Simulation summary

- substitutional In on the Si site at the Ti5Si3(0001)/Si(111) interface, 1.95×10¹⁴ atoms/cm²: r²SCAN (remark: another sort of site lies lower; an idealized interface; this method failed its lab check) electron barrier 0.52 eV, hole barrier 0.26 eV
- Zn(0001) on ZrO2(−111) (baddeleyite structure): r2SCAN+rVV10 with HSE06 band edges electron barrier 1.28 eV
- W(110) [Pm-3n]/cubic ZnTe(110) contact: r2SCAN+rVV10 with HSE06 band edges (remark: this method failed a lab check: a barrier's change between two metals on one substrate) electron barrier 1.06 eV, hole barrier 0.97 eV
- PtSi on Si(111), with segregated Te: r2SCAN with HSE06 band edges (remark: this method failed its lab check) electron barrier 0.35 eV, hole barrier 0.77 eV
- HfSi/Ga2AsSb(001) Schottky contact: r2SCAN with HSE06 band edges (remark: this method failed a lab check: a barrier's change between two contacts on one III–V crystal; this method failed a lab check: a barrier's change between two nitrides or other such compounds on Si or Ge) electron barrier 0.10 eV, hole barrier 0.31 eV
- orthorhombic CrB(111)/trigonal HfS2(0001) contact: r2SCAN+rVV10 with HSE06 band edges (remark: this method failed a lab check: a barrier's change between two metals on one substrate) electron barrier 0.24 eV, hole barrier 1.60 eV
- HfRu on ZnTe(001): r2SCAN with HSE06 band edges (remark: this method failed its lab check) electron barrier 0.89 eV, hole barrier 1.07 eV
- tetragonal NbRu(111)/tetragonal ThOTe(001) contact: r2SCAN+rVV10 with HSE06 band edges (remark: this method failed a lab check: a barrier's change between two metals on one substrate) electron barrier -0.14 eV, hole barrier 0.68 eV
- Fm-3m LaBi(100) on Pnma NaMgF3(101): r2SCAN+rVV10 with HSE06 band edges (remark: this method failed a lab check: a barrier's change between two metals on one substrate) electron barrier 2.75 eV, hole barrier 6.86 eV
- tetragonal FePt(001)/tetragonal Ga2AsP(001) [zincblende (100)] contact: r2SCAN+rVV10 with HSE06 band edges (remark: this method failed a lab check: a barrier's change between two metals on one substrate) electron barrier 1.40 eV, hole barrier 0.36 eV
- In(101) coating on SrO-terminated SrTiO3(001) (cubic perovskite type): r2SCAN+rVV10 with HSE06 band edges electron barrier 0.37 eV
- AuSn on α-Ga2O3(0001): r2SCAN with HSE06 band edges (remark: this method failed its lab check) electron barrier 1.55 eV, hole barrier 3.08 eV